1. Cd4H5F3 [P-43m, No. 215]: r2SCAN (remark: doubtful: the cell and its end members may not have kept one structure) ΔE_mix vs. Fm-3m CdF2 and Fm-3m CdH2 -18.05 meV/atom
2. Cd2HF3 [Pn-3m, No. 224]: PBEsol (remark: doubtful: it includes the strain energy of another functional's geometry) ΔE_mix vs. Fm-3m CdF2 and Fm-3m CdH2 1.420 meV/atom